Simulation summary

1. insertion channel of the gas-phase SiCl2 + YCl3 reaction leading to Y(SiCl3)Cl2: ωB97X-D3(BJ) (remark: a species has a lower isomer; the bond is only partly broken in the product) Hirshfeld (stockholder) charge of yttrium in the product 0.68 e, Hirshfeld (stockholder) charge of silicon in the product 0.18 e